DFT results

| Crystal | Space group | Theory | Result |
|---|---|---|---|
| monoclinic Ca4FeO5 | C2/m, monoclinic | r²SCAN+U shifted to the HSE06 gap | principal refractive index at 589 nm (66° from a) 1.95; refractive index n_b at 589 nm 1.96; refractive index at 589 nm at 22° to the c axis 1.96 |
| monoclinic AcCoAsO6 | C2, monoclinic | r²SCAN+U shifted to the HSE06 gap | refractive index at 589 nm at 18° to the c axis 2.16; principal refractive index at 589 nm (19° from a) 2.32; refractive index n_b at 589 nm 2.35 |
| triclinic C10H6O2N2F6 | P-1, triclinic | r²SCAN+rVV10 shifted to the HSE06 gap | refractive index at 589 nm for light polarized at 43° to b 1.49; principal refractive index at 589 nm (38° from a) 1.78; refractive index at 589 nm for light polarized at 48° to b 2.01 |
| monoclinic Li3Mg2WO6 | C2/m, monoclinic | r²SCAN+U shifted to the HSE06 gap | refractive index n_b at 589 nm 1.77; n(589 nm) nearly ⊥ ab 1.97; principal refractive index at 589 nm (9° from a) 2.21 |
| Ca2MnF6 | P42/mnm | r²SCAN+U shifted to the HSE06 gap | n(E ⊥ c) at 589 nm 1.44; refractive index along the c axis at 589 nm 1.46 |
| trigonal Rb2CuIrCl6 | P-3m1, trigonal | r²SCAN+rVV10 shifted to the HSE06 gap | n(E ⊥ c) at 589 nm 1.90; refractive index along the c axis at 589 nm 2.07 |
| C18H12ClN2O2Rh | P-1 | r²SCAN+rVV10 shifted to the HSE06 gap | principal refractive index at 589 nm (32° from a) 1.74; refractive index at 589 nm for light polarized at 9° to b 2.07; refractive index at 589 nm at 7° to the c axis 2.73 |
| orthorhombic LiH2At | Cmcm, orthorhombic | r²SCAN shifted to the HSE06 gap + spin-orbit coupling | a-axis refractive index at 589 nm 1.93; refractive index n_b at 589 nm 1.88; refractive index along the c axis at 589 nm 1.95 |
| orthorhombic Zr2BrCl5 | Amm2, orthorhombic | r²SCAN+rVV10 shifted to the HSE06 gap | a-axis refractive index at 589 nm 1.12; refractive index n_b at 589 nm 1.93; refractive index along the c axis at 589 nm 1.97 |
| tetragonal CuMg2GaSe4 | I-42m, tetragonal | r²SCAN shifted to the HSE06 gap | n(E ⊥ c) at 589 nm 2.64; refractive index along the c axis at 589 nm 2.53 |
| orthorhombic Sr2LaNbN4 | Pmn21, orthorhombic | r²SCAN shifted to the HSE06 gap | a-axis refractive index at 589 nm 2.55; refractive index n_b at 589 nm 2.46; refractive index along the c axis at 589 nm 2.46 |
| monoclinic K2HgZn2Se4 | C2/m, monoclinic | r²SCAN+rVV10 shifted to the HSE06 gap | principal refractive index at 589 nm (43° from a) 2.48; refractive index at 589 nm at 23° to the c axis 2.69; refractive index n_b at 589 nm 2.73 |
| CaCu2GeS4 | I-42m | r²SCAN shifted to the HSE06 gap | n(E ⊥ c) at 589 nm 2.69; refractive index along the c axis at 589 nm 2.64 |
| monoclinic MnF3·3H2O | P21/c, monoclinic | r²SCAN+U+rVV10 shifted to the HSE06 gap | principal refractive index at 589 nm (40° from a) 1.46; refractive index n_b at 589 nm 1.47; refractive index at 589 nm at 49° to the c axis 1.51 |
| triclinic C5H6F6O2 | P1, triclinic | r²SCAN+rVV10 shifted to the HSE06 gap | refractive index at 589 nm at 40° to the c axis 1.45; refractive index at 589 nm for light polarized at 45° to b 1.48; a-axis refractive index at 589 nm 1.49 |
| monoclinic GaZrF5 | P21/c, monoclinic | r²SCAN shifted to the HSE06 gap | refractive index n_b at 589 nm 1.76; principal refractive index at 589 nm (35° from a) 1.76; refractive index at 589 nm at 16° to the c axis 1.85 |